formula	space group	system	functional	result
ferroelectric LiTaO3	R3c	-1.2% biaxial strain in the (11-20) plane	LDA	energy relative to the unstrained cell 2.999 meV/atom; mean in-plane stress, positive in tension -3.988 GPa
P2Se	I4_1/amd	-	PET-OMAD-S (machine-learned potential)	shear modulus (Hill average) 60.36 GPa; Young's modulus (Hill average) 147.4 GPa; elastic constant C11 142.5 GPa; elastic constant C12 28.63 GPa; elastic constant C13 62.80 GPa; elastic constant C33 242.4 GPa
NbTaHfC3	I4mm	-	PBE	density of states within about 0.2 eV of the Fermi level 0.304 states/eV per atom
Ti2N2ClBr	Pmm2	+1.5% biaxial strain in the (001) plane, other dimensions held	MS2	calculated smallest direct gap 0.904 eV
SnSi3O8	C2/m	(010) in-plane biaxial strain of -1%	PBEsol	longest distance from O to its first shell of neighbours 2.008 Å; strain normal to the (010) plane 0.605 %
Sc3InN4	P-6m2	[11-20]–[0001] shear strain: +0.75%	PBE+D3(BJ)-ATM	electron effective mass 0.26 m_e
PtIr7Ge7Si	Cm	-	MACE-MPA-0 (machine-learned potential)	formation energy -0.4 eV/atom
MgCdSTe	P3m1	+3% biaxial strain in the (0001) plane, other dimensions held	PBE	mean distance to the nearest neighbour 2.617 Å; shortest distance from S to its first shell of neighbours 2.476 Å; longest distance from S to its first shell of neighbours 2.707 Å